## Hf1 S4 V1, sheet
PW91 results
work function: 6.01 eV

## BaMn2P2 (I4/mmm), (101) surface, 7.2 Å film
GGA-PBE results
work function: 3.95 eV

## Ni2GeSi (P21), (100) surface, 14.0 Å film
GGA-PBE results
work function: 4.57 eV

## ordered Mg0.5Zn0.5O, (110) film, about 8 Å thick ({100} on the underlying cubic axes), with Hg for the outermost Zn
GGA-PBEsol results
work function: 3.52 eV

## MoPt2-type VPt2 (Immm), (001) surface, 4.2 Å film
GGA-PBE results
work function: 5.44 eV

## fluorite-type Al2Cu(110) surface, 6.1 Å film
PBEsol+D3 results
work function: 4.55 eV

## WMo3Se2Te6, neutral Mo vacancy (next to 2 Mo, 1 Se and 5 Te) in a sheet, 24-atom cell
vdW-DF-C09 results
remark: doubtful
work function: 5.06 eV

## ordered HfSe0.25S0.75Te, sheet
GGA-PBEsol results
remark: doubtful
work function: 4.69 eV

## Ni2PAs (P-6m2), (11-20) surface, 3.5 Å film
DFT-LDA results
work function: 4.84 eV

## face-centered cubic Co(110) surface, 7.5 Å film
DFT-LDA results
work function: 4.79 eV
measured: Co (fcc, Fm-3m): work function 5 eV

## C1 Ta1, (110) film, about 10 Å thick, with Nb for the outermost Ta
PW91 results
work function: 3.90 eV

## B2 Sc1, (11-20) film, about 11 Å thick
DFT-LDA results
work function: 3.93 eV

## S2 Ta1, sheet
GGA-PBEsol results
work function: 5.97 eV

## NiAs-type VP(11-20) surface (P63/mmc), 12.4 Å film
rev-vdW-DF2 results
work function: 4.69 eV

## B1 C1 Mg1(11-20) surface (P-6m2), 4.3 Å film
GGA-PBEsol results
work function: 3.54 eV

## Ge2 W1(001) surface (I4/mmm), 8.2 Å film
GGA-PBEsol results
work function: 4.60 eV